| Compound | System | Method | Remark | Signed vertical distance of Ni above the clean slab's top atoms [Å] | off-centre displacement of the nickel atom [Å] | Shortest Ni–Si distance [Å] | Shortest Ni–Ti distance [Å] | Bader net atomic charge Q(Ni) [e] | Largest shift in a host atom's position [Å] |
|---|---|---|---|---|---|---|---|---|---|
| Ni substituted for one Si atom 5.1 Å below the Si-terminated C49-TiSi2(021) surface | axes a < c < b | rev-vdW-DF2 | the real surface would probably be partly covered by its own adatoms | -5.21 | 0.18 | 2.40 | 2.62 | -0.55 | 0.16 |